Calculated properties

CdAs₂ (cadmium diarsenide) (space group I4₁22, No. 98), rhenium at the cadmium position, 1 in 8 | MACE-MPA-0 (machine-learned potential) | energy of substitution 2.80 eV
GeGa4Se7 (space group Pc), As substituting for Se (site 2 of 7), 1 in 28 | r2SCAN meta-GGA | energy of substitution 1.67 eV
Ga₅HfMg₂ (space group C2/m, No. 12), tin at the gallium position (next to 8 Ga and 4 Hf), 1 in 20 | DFT (PBEsol) (remark: doubtful) | energy of substitution 0.61 eV
Ti₄P₃ (space group I4̄3d, No. 220), arsenic at the phosphorus position, 1 in 12 | r2SCAN meta-GGA | energy of substitution 0.66 eV
Cu₅Pt (space group Cm, No. 8), cobalt at the copper position (site 5 of 5), 1 in 30 | r2SCAN meta-GGA | energy of substitution 0.42 eV
Zn₉Ca₂Sr (space group C2/m, No. 12), mercury at the zinc position (site 3 of 3), 1 in 27 | r2SCAN+SOC (remark: doubtful: it includes the strain energy of another functional's geometry) | energy of substitution -0.30 eV
IrRuTaMg (space group F4̄3m, No. 216), aluminum at the magnesium position, 1 in 8 | rev-vdW-DF2 (remark: doubtful: it includes the strain energy of another functional's geometry) | energy of substitution -0.69 eV
ordered GaSe₀.₂₅S₀.₇₅ (space group C2/m, No. 12), indium at the gallium position (site 4 of 4), 1 in 24 | rVV10 | energy of substitution 0.36 eV
In5S7 (space group C2/m), Br substituting for S (site 3 of 4), 1 in 21 | r2SCAN meta-GGA | energy of substitution 0.12 eV
AlIn₆As₄Sb₃ (space group Cm, No. 8), tin at the indium position (site 3 of 6), 1 in 18 | r2SCAN meta-GGA (remark: doubtful) | energy of substitution 0.93 eV
half-Heusler TiPtGe (space group F-43m), Se substituting for Ti, 1 in 8 | r2SCAN meta-GGA | energy of substitution 3.33 eV
GaIn₅P₂Sb₄ (space group P1, No. 1), tin at the indium position (site 3 of 5), 1 in 10 | r2SCAN meta-GGA | energy of substitution 0.91 eV
inverse Heusler CoFe₂Ge, silicon at the germanium position, 1 in 8 | MACE-MPA-0 (machine-learned potential) | energy of substitution -0.78 eV
Ru₂MgGe₂ (space group I4/mmm, No. 139), lithium at the magnesium position, 1 in 5 | DFT (PBEsol) | energy of substitution 0.35 eV
InPdCa (space group P31m, No. 157), lithium at the palladium position (next to 3 Ca and 6 In), 1 in 9 | DFT (PBEsol) | energy of substitution 1.22 eV
pyrite-type palladium pernitride (space group Pa3̄, No. 205), platinum at the palladium position, 1 in 16 | HSE06 hybrid DFT (remark: doubtful) | energy of substitution 1.15 eV
SnIn₂S (space group I4̄2d, No. 122), antimony at the tin position, 1 in 8 | WC (remark: doubtful: it includes the strain energy of another functional's geometry) | energy of substitution 0.09 eV
Ga3Al2P3Sb2 (space group Cm), Ge substituting for P (site 2 of 2), 1 in 9 | r2SCAN+SOC (remark: doubtful: it includes the strain energy of another functional's geometry) | energy of substitution 1.52 eV
Sc4CS3 (space group I4/mmm), Se substituting for S (site 2 of 2), 1 in 12 | HSE06 hybrid DFT | energy of substitution 0.88 eV
ZnHgCd₂Te₄ (space group Amm2, No. 38), vanadium at the zinc position, 1 in 4 | DFT-LDA (remark: doubtful: it includes the strain energy of another functional's geometry) | energy of substitution 1.64 eV
beta-mercury sulfide (space group F4̄3m, No. 216), sodium at the mercury position, 1 in 16 | HSE06 hybrid DFT (remark: doubtful: it includes the strain energy of another functional's geometry) | energy of substitution -0.30 eV
GaCdSbSe (space group R3m, No. 160), tellurium at the antimony position, 1 in 13 | SevenNet-l3i5 (machine-learned potential) | energy of substitution -0.31 eV
PdMgSrSi₂ (space group I4̄m2, No. 119), platinum at the palladium position, 1 in 5 | r2SCAN meta-GGA | energy of substitution -0.52 eV
SnIn₂AgAu₂ (space group P4̄m2, No. 115), palladium at the tin position, 1 in 4 | HSE06 hybrid DFT (remark: doubtful) | energy of substitution -0.18 eV
Hf2Zr7 (space group P-62m), Nb substituting for Zr (11-fold site), 1 in 21 | optPBE-vdW (remark: doubtful: it includes the strain energy of another functional's geometry) | energy of substitution 0.43 eV
InCuMg₄ (space group C2/c, No. 15), tin at the magnesium position (13-fold site), 1 in 16 | DFT (PBEsol) | energy of substitution 0.02 eV
CdHgZn2Te4 (space group Pmm2), Mg substituting for Zn, 1 in 8 | DFT-LDA (remark: doubtful: it includes the strain energy of another functional's geometry) | energy of substitution -0.79 eV
Cd₂CaCs₂O₄ (space group C2/m, No. 12), arsenic at the oxygen position (6-fold site), 1 in 12 | r2SCAN+D3(BJ) | energy of substitution 4.29 eV
HgMgSi₂P₄ (space group I4̄, No. 82), cadmium at the mercury position, 1 in 5 | rMS-RPBEl (remark: doubtful: it includes the strain energy of another functional's geometry) | energy of substitution -0.48 eV
IrTaSi (space group Pnma, No. 62), vanadium at the tantalum position, 1 in 8 | MACE-MPA-0 (machine-learned potential) | energy of substitution 0.40 eV
rock-salt MgSe (space group Fm-3m), Cl substituting for Se, 1 in 27 | HSE06 hybrid DFT (remark: doubtful: it includes the strain energy of another functional's geometry) | energy of substitution 0.67 eV
Ag₂ClF₂ (space group Fddd, No. 70), bromine at the chlorine position, 1 in 6 | DFT (PBEsol) | energy of substitution 0.11 eV